First-principles data

In experiments on ZrO2 (P42/nmc), the thermal conductivity is 2.5 W/(m K) (tetragonal, ceramic, 293 K, Y2O3-stabilised (Y-TZP)). HSE06 gives t-ZrO2 (temperature: 300, grain: 20) a HSE06 BTE lattice thermal conductivity κL in the best-conducting direction at 300 K of 5.16 W m⁻¹ K⁻¹, a directionally averaged lattice thermal conductivity κL of the isotopically pure crystal at 300 K from the HSE06 phonon BTE of 4.73 W m⁻¹ K⁻¹, a HSE06-BTE ratio of four-phonon to total scattering for heat-conducting modes at T = 300 K of 13.0 %, a phonon mean free path at which the normalized cumulative κL reaches 0.5 (BTE with HSE06, T = 300 K) of 2.2 nm, a κL along a at 300 K (HSE06, BTE) of 5.16 W m⁻¹ K⁻¹ and a κ_lat along the b axis at 300 K from the phonon Boltzmann equation in HSE06 of 5.16 W m⁻¹ K⁻¹.
r²SCAN gives a (001) slab of monoclinic Be2AcSmO5 [C2] (different surface termination) a surface energy per unit area of 1.35 J/m².
r²SCAN gives Bi3Mg2Sb3O14 [P1] a ρ of 7.36 g cm⁻³, an energy above the convex hull of competing phases of -5 meV atom⁻¹ and a cohesion energy of 4.38 eV per atom.
r²SCAN gives rhombohedral Rb2WO6Te [R3m] a V/N of 16.1 A^3/atom.